First-principles data

[AM05] LiZnSb (space group No. 216) (remark: without LO-TO splitting): highest Γ-point phonon frequency = 286 1/cm
[DFT-HSE06] EuAuGe (space group No. 187) (remark: doubtful: differences from other cells or methods may come from unequal k-meshes, smearings or other settings; without LO-TO splitting): highest Γ-point phonon frequency = 163 1/cm
[EAM (force field)] Ti₂CoPb (space group No. 216) (remark: without LO-TO splitting): highest Γ-point phonon frequency = 204 1/cm
[r2SCAN+D3(BJ)] PtPO₂F₆ (space group No. 65) (remark: without LO-TO splitting): highest Γ-point phonon frequency = 1522 1/cm
[DFT-r2SCAN] CaNiLiGa (space group R3m) (remark: without LO-TO splitting): highest Γ-point phonon frequency = 408 1/cm
[MACE-MPA-0 (machine-learned potential)] Ti2Zr2N3 (space group C2/m) (remark: without LO-TO splitting): highest Γ-point phonon frequency = 505 1/cm
[GFN1-xTB (tight binding)] Ga₃Al₂BAs₆ (space group No. 156), biaxially strained by -0.8% in the (0001) plane (remark: without LO-TO splitting): highest Γ-point phonon frequency = 587 1/cm
[DFT-r2SCAN] MnRe3Ga4Si4 (space group I4mm), +1.5% uniaxial strain along [110] (remark: without LO-TO splitting): highest Γ-point phonon frequency = 448 1/cm
[DFT-PBEsol] GaBr₂I (space group No. 194), biaxially strained by -1% in the (11-20) plane (remark: without LO-TO splitting): highest Γ-point phonon frequency = 202 1/cm
[PET-OMat-S (machine-learned potential)] AgIr₇ (space group No. 123), biaxially strained by -1.5% in the (110) plane (remark: without LO-TO splitting): highest Γ-point phonon frequency = 207 1/cm
[vdW-DF3-opt2] HfAl2 (space group P6/mmm) (remark: without LO-TO splitting): highest Γ-point phonon frequency = 404 1/cm
[rVV10] HfTiS4 (space group P-3m1) (remark: without LO-TO splitting): highest Γ-point phonon frequency = 336 1/cm
[DFT-r2SCAN] Pd₅Sn₇ (space group No. 107), -1.5% strain applied along the [100] axis (remark: without LO-TO splitting): highest Γ-point phonon frequency = 201 1/cm
[DFT-HSE06] PdSn₂ (space group No. 225), under uniaxial strain of +3% in the [001] direction, other dimensions fixed (remark: without LO-TO splitting): highest Γ-point phonon frequency = 130 1/cm
[DFT-r2SCAN] AlNbO₄ (space group No. 14), keeping the ScNbO₄ lattice (remark: without LO-TO splitting): highest Γ-point phonon frequency = 738 1/cm
[rev-vdW-DF2] As₂Se₃ (space group No. 164), biaxially strained by +1.6% in the (0001) plane (remark: without LO-TO splitting): highest Γ-point phonon frequency = 238 1/cm